Calculations on monoclinic ordered MgMo0.5W0.5Se4 (#5) with vdW-DF-cx (remark: doubtful: the cell and its end members may not have kept one structure) yield a MgWSe4–MgMoSe4 mixing energy (C2/c endmembers as reference) of -0.263 meV atom⁻¹.